DFT-r2SCAN gives Si-site P at the junction of amorphous Ti$_{0.50}$Si$_{0.50}$ with Si (sample no. 7, layer 2, site no. 2, local environment: 1 Ti, 4 Si) a volume change on adding the dopant of 3.47 Å^3, a post-dopant-removal residual energy of 0.014 eV and a magnitude of the volume change remaining once the dopant is removed of 2.1 Å^3.